First-principles data

- decomposition of adsorbed CH2OH to adsorbed CH2 and adsorbed OH on the Ru(0001) surface: r2SCAN+rVV10//rev-vdW-DF2 (remark: not checked against measurements) reaction energy at infinite separation of the adsorbed species -1.01 eV
- Mo(110) (clean surface), reaction MoO2Cl2 → MoO2Cl* + Cl* at a full inhibitor layer of 1,3-dimethylimidazol-2-ylidene (bound by IMe → C5H7N2* + ½ H2; 2.6 per nm²), 1.54 nm² of surface per supercell: optB88-vdW//r2SCAN+rVV10 (remark: not checked against measurements; the inhibitors move aside, over an unknown barrier) reaction energy with the products still adsorbed, referenced to the separated reactants -3.24 eV